Simulation summary

GGA-PBEsol predicts that ScRuB in P-62m has a lattice parameter a of 6.409 angstrom, a cell parameter along the c axis of 3.175 angstrom, a calculated density of 6.916 g/cm3 and a mean NN distance of 2.391 angstrom. HSE06@PBE gives lanthanum oxyselenide in P-3m1 (under biaxial strain of -3% in the (0001) plane, other dimensions fixed) a calculated Eg (direct) of 3.898 eV.